Calculated properties

1. 3R-TaS₂, uniaxial strain ε = -2% along [0001]: optB88-vdW frequency of the lowest Γ-point optical mode (negative values denote imaginary frequencies) 224.1 1/cm
2. trigonal V₃Ta₂NbC₆ in P-3m1, no. 164: PET-OMAD-S (machine-learned potential) frequency of the lowest Γ-point optical mode (negative values denote imaginary frequencies) 74.94 1/cm
3. rhombohedral Ga₅Al₂P₃Sb₄ in R3m, no. 160: GGA-PBEsol frequency of the lowest Γ-point optical mode (negative values denote imaginary frequencies) 29.05 1/cm
4. orthorhombic Ba₂HfOS₃ in Immm, no. 71: GGA-PBEsol frequency of the lowest Γ-point optical mode (negative values denote imaginary frequencies) -45.57 1/cm
5. cubic Cu₇Co in Fm-3m, no. 225, constrained to the Rh₇Co lattice: GGA-PBEsol frequency of the lowest Γ-point optical mode (negative values denote imaginary frequencies) 92.49 1/cm
6. tetragonal Cu₂Bi₂O₂SSe in P4mm, no. 99: vdW-DF2 frequency of the lowest Γ-point optical mode (negative values denote imaginary frequencies) -57.05 1/cm
7. YLu3Zr2P6 in Amm2, +1.5% biaxial strain in the (010) plane: r²SCAN frequency of the lowest Γ-point optical mode (negative values denote imaginary frequencies) 79.79 1/cm
8. In4PAs2Sb in R3m: GGA-PBEsol frequency of the lowest Γ-point optical mode (negative values denote imaginary frequencies) 29.44 1/cm, lattice thermal conductivity (κxx + κyy + κzz)/3 at room temperature 10.06 W m-1 K-1, κ_lat ⊥ c at room temperature 11.14 W m-1 K-1, mean phonon thermal conductivity κph at room temperature, excluding phonon-isotope scattering 10.09 W m-1 K-1
9. tetragonal Al₈Ga in I4/mmm, no. 139: GGA-PBEsol frequency of the lowest Γ-point optical mode (negative values denote imaginary frequencies) 104.5 1/cm
10. rhombohedral InGaAl₂N₄ in R-3m, no. 166, under 5 GPa: r²SCAN frequency of the lowest Γ-point optical mode (negative values denote imaginary frequencies) 120.6 1/cm, lattice thermal conductivity (κxx + κyy + κzz)/3 at room temperature 13.67 W m-1 K-1, κ_lat ⊥ c at room temperature 15.22 W m-1 K-1, phonon thermal conductivity along the c-axis at room temperature 10.56 W m-1 K-1, mean phonon thermal conductivity κph at room temperature, excluding phonon-isotope scattering 13.72 W m-1 K-1
11. tetragonal GeSi₄C₄Sn in I-4, no. 82, uniaxial strain ε = +1.5% along [001]: r²SCAN frequency of the lowest Γ-point optical mode (negative values denote imaginary frequencies) 177.7 1/cm, lattice thermal conductivity (κxx + κyy + κzz)/3 at room temperature 74.55 W m-1 K-1, κ_lat ⊥ c at room temperature 74.77 W m-1 K-1, phonon thermal conductivity along the c-axis at room temperature 74.13 W m-1 K-1, mean phonon thermal conductivity κph at room temperature, excluding phonon-isotope scattering 83.27 W m-1 K-1
12. tetragonal Mn₂AlGe in I4mm, no. 107, uniaxial strain ε = -1% along [110]: r²SCAN frequency of the lowest Γ-point optical mode (negative values denote imaginary frequencies) 115.2 1/cm